silicon(IV) oxide (P41212, No. 92), cleavage fracture on (001) planes, α-cristobalite structure, cut between atomic planes 0.79 Å apart, with O outermost on both sides / DFT (r2SCAN) (remark: on a k-mesh that may miss the band edges) / computed band gap (at a rigid opening of 1.4 Å): 2.64 eV / computed band gap (at a rigid opening of 1.9 Å): 2.05 eV / computed band gap (at a rigid opening of 2.6 Å): 1.77 eV / computed band gap (at a rigid opening of 3.6 Å): 1.70 eV
gallium monoarsenide (F-43m, No. 216), ordered alloy with Mn substituting for 1 of 8 Ga atoms, neutral Ga7MnAs8 cell of symmetry F-43m, in tension along [111], other stresses relaxed / DFT (r2SCAN) (remark: on a k-mesh that may miss the band edges) / computed band gap (from the highest filled to the lowest empty level, so zero if the guest adds carriers, at 12.5% tensile strain): 0.00 eV / computed band gap (from the highest filled to the lowest empty level, so zero if the guest adds carriers, at 15% tensile strain): 0.00 eV / computed band gap (from the highest filled to the lowest empty level, so zero if the guest adds carriers, at 16.6% tensile strain): 0.00 eV / computed band gap (from the highest filled to the lowest empty level, so zero if the guest adds carriers, at 17.5% tensile strain): 0.00 eV / computed band gap (from the highest filled to the lowest empty level, so zero if the guest adds carriers, at 18.8% tensile strain): 0.00 eV / computed band gap (from the highest filled to the lowest empty level, so zero if the guest adds carriers, at 20% tensile strain): 0.00 eV
ZnTe (F-43m), cleavage on the (100) plane, cut between atomic planes 1.53 Å apart, with Zn outermost on one side and Te on the other / DFT (r2SCAN) (remark: on a k-mesh that may miss the band edges) / computed band gap (at a rigid opening of 1.05 Å): 0.22 eV / computed band gap (at a rigid opening of 1.4 Å): 0.00 eV / computed band gap (at a rigid opening of 1.9 Å): 0.00 eV / computed band gap (at a rigid opening of 2.6 Å): 0.00 eV / computed band gap (at a rigid opening of 3.6 Å): 0.00 eV
BAs (F-43m), under a constant hydrostatic pressure of 8 GPa, in tension along [111], other stresses relaxed, stress and strain counted from the hydrostatic state / HSE06 on r2SCAN geometries (remark: on a coarse k-mesh that may miss the band edges) / band gap (at r2SCAN's highest stress): 0.55 eV